{"compound": "amorphous InGaZnO₄ (a-InGaZnO₄)", "system": "O atom (bonded to 1 In, 1 Ga and 1 Zn; 3.06 Å from the defect) (the higher in shift of 2 such) at an O vacancy holding one H (charge -1; as H on metal; the missing O was bonded to 2 In and 2 Zn; nearest metals Zn at 1.8 Å, Zn at 2.0 Å, In at 2.1 Å, In at 2.6 Å and Zn at 3.8 Å)", "method": "DFT-r2SCAN", "remark": "not checked against measurements; a learned potential made the glass; it may ionize in a larger cell; metals trap two of the electrons, and in HSE06 such forms are almost never as stable as charge +1; without the cell's charged background, about 0.2 eV higher per unit of positive charge; with the core hole its sign may differ", "initial-state O 1s core-level binding energy shift relative to the O average in the defect-free film [eV]": -0.11, "initial-state O 1s core-level binding energy shift relative to the same atom in the defect-free structure [eV]": 0.22}
{"compound": "amorphous InGaZnO_x (In/Ga/Zn molar ratio 4/2/3)", "system": "O atom (bonded to 2 In and 2 Zn; 2.53 Å from the defect) at an O vacancy holding one H (charge -1; as H on metal; the missing O was bonded to 3 In and 1 Zn; nearest metals In at 2.0 Å, In at 2.0 Å, Zn at 2.3 Å, In at 2.7 Å and Zn at 3.2 Å)", "method": "DFT-r2SCAN", "remark": "not checked against measurements; a learned potential made the glass; it may ionize in a larger cell; metals trap two of the electrons, and in HSE06 such forms are almost never as stable as charge +1; without the cell's charged background, about 0.2 eV higher per unit of positive charge; with the core hole its sign may differ", "initial-state O 1s core-level binding energy shift relative to the O average in the defect-free film [eV]": -0.22, "initial-state O 1s core-level binding energy shift relative to the same atom in the defect-free structure [eV]": 0.04}
{"compound": "amorphous InGaZnO_x (In/Ga/Zn molar ratio 3/2/1)", "system": "O atom (neighbours Ga at 1.81 Å (which has 4 O), Ga at 1.86 Å (5 O), In at 2.35 Å (6 O); 2.6 Å from the defect) at interstitial H (charge -1; as H on metal; nearest metals In at 1.8 Å, In at 1.9 Å, In at 2.7 Å, In at 3.0 Å and Zn at 3.2 Å)", "method": "DFT-r2SCAN", "remark": "not checked against measurements; a learned potential made the glass; usually not the lowest form at this charge; without the cell's charged background, about 0.2 eV higher per unit of positive charge; with the core hole its sign may differ", "initial-state O 1s core-level binding energy shift relative to the O average in the defect-free film [eV]": -0.20, "initial-state O 1s core-level binding energy shift relative to the same atom in the defect-free structure [eV]": -0.53}
{"compound": "amorphous InGaZnO_x (In/Ga/Zn molar ratio 1/4/1)", "system": "O atom (bonded to 2 In and 1 Ga; 2.80 Å from the defect) at interstitial H (charge +1; as a hydroxyl; nearest metals Ga at 2.4 Å, Ga at 2.4 Å, Ga at 2.7 Å, In at 3.1 Å and Ga at 3.1 Å)", "method": "DFT-r2SCAN", "remark": "not checked against measurements; a learned potential made the glass; without the cell's charged background, about 0.2 eV higher per unit of positive charge; with the core hole its sign may differ", "initial-state O 1s core-level binding energy shift relative to the O average in the defect-free film [eV]": -0.11, "initial-state O 1s core-level binding energy shift relative to the same atom in the defect-free structure [eV]": 0.20}
{"compound": "amorphous indium zinc oxide with an atomic In:Zn ratio of 2:1", "system": "O atom (bonded to 3 In and 1 Zn; 2.68 Å from the defect) at an O vacancy (charge 0; the missing O was bonded to 1 In and 3 Zn; nearest metals Zn at 1.9 Å, In at 2.2 Å, Zn at 2.3 Å, Zn at 2.3 Å and In at 3.3 Å)", "method": "DFT-r2SCAN", "remark": "not checked against measurements; a learned potential made the glass; includes a lasting rearrangement of the glass; with the core hole its sign may differ", "initial-state O 1s core-level binding energy shift relative to the O average in the defect-free film [eV]": 0.37, "initial-state O 1s core-level binding energy shift relative to the same atom in the defect-free structure [eV]": 0.16}
{"compound": "amorphous indium gallium oxide with an atomic In:Ga ratio of 1:2", "system": "O atom (bonded to 2 In and 1 Ga; 2.83 Å from the defect) at an O vacancy (charge +2; the missing O was bonded to 3 Ga; nearest metals Ga at 1.9 Å, Ga at 2.1 Å, Ga at 2.4 Å, Ga at 3.1 Å and In at 3.3 Å)", "method": "DFT-r2SCAN", "remark": "not checked against measurements; a learned potential made the glass; without the cell's charged background, about 0.2 eV higher per unit of positive charge; with the core hole its sign may differ", "initial-state O 1s core-level binding energy shift relative to the O average in the defect-free film [eV]": 0.15, "initial-state O 1s core-level binding energy shift relative to the same atom in the defect-free structure [eV]": -0.12}
{"compound": "amorphous In₂O₃ (a-In₂O₃)", "system": "O atom (bonded to 4 In; 3.28 Å from the defect) at an O vacancy with one H 3.3 Å away (charge -1; as H on metal; the missing O was bonded to 3 In; the metals nearest to the vacant site are In at 1.4 Å, In at 1.9 Å, In at 2.3 Å, In at 3.1 Å and In at 3.8 Å)", "method": "DFT-r2SCAN", "remark": "not checked against measurements; a learned potential made the glass; metals trap two of the electrons, and in HSE06 such forms are almost never as stable as charge +1; without the cell's charged background, about 0.2 eV higher per unit of positive charge; with the core hole its sign may differ", "initial-state O 1s core-level binding energy shift relative to the O average in the defect-free film [eV]": -0.40, "initial-state O 1s core-level binding energy shift relative to the same atom in the defect-free structure [eV]": -0.04}
{"compound": "amorphous In-Ga-Zn oxide (In:Ga:Zn = 5:1:6)", "system": "O atom (neighbours Zn at 1.91 Å (which has 4 O), Zn at 1.93 Å (4 O), In at 2.11 Å (4 O); 2.7 Å from the defect) at interstitial H (charge -1; as H on metal; nearest metals Zn at 1.7 Å, In at 1.9 Å, Zn at 2.2 Å, Zn at 3.3 Å and In at 3.5 Å)", "method": "DFT-r2SCAN", "remark": "not checked against measurements; a learned potential made the glass; usually not the lowest form at this charge; without the cell's charged background, about 0.2 eV higher per unit of positive charge; with the core hole its sign may differ", "initial-state O 1s core-level binding energy shift relative to the O average in the defect-free film [eV]": -0.30, "initial-state O 1s core-level binding energy shift relative to the same atom in the defect-free structure [eV]": -1.09}